Simulation summary

crystal; symmetry; system; theory; frequency below which heat is carried (50%) [cm-1]; frequency below which heat is carried (90%) [cm-1]
InGa3N4; Cm; at 300 K; r2SCAN; 85; 193
Ce3BeCrS7; P63; at 600 K; r2SCAN; 39; 152
hexagonal SrAl2O4; P6_3; 600 K; r2SCAN; 107; 600
orthorhombic SrHgGeSe4; Ama2; 300 K; r²SCAN+rVV10; 31; 80
rhombohedral Ba2LaSbO6; R-3; 300 K; r2SCAN; 125; 386
trigonal BaBiAsO6; P312; 600 K; r2SCAN; 56; 150
Li2GeO3; Cmc21; at 600 K; r2SCAN; 75; 275
alpha-BaAlF5; -; 300 K; r2SCAN; 46; 299
BiIn2Te4; P4/nnc; at 300 K; r²SCAN+rVV10; 22; 75
rhombohedral NiTi4(PO4)6; R-3; 600 K; r²SCAN+U; 69; 340
AuAsO2; C2; at 300 K; r²SCAN+rVV10; 36; 146
orthorhombic Ca3Fe2N4; Imm2; 600 K; r2SCAN; 65; 208
Hg2CdTe2S; Cmc21; at 300 K; r²SCAN+rVV10; 27; 78
SrTaO2N; Cc; at 600 K; r2SCAN; 126; 591
orthorhombic Sr3V2H2O5; Immm; 600 K; r2SCAN; 72; 396
Sr2CaAs2; Ibam; at 300 K; r²SCAN+rVV10; 63; 195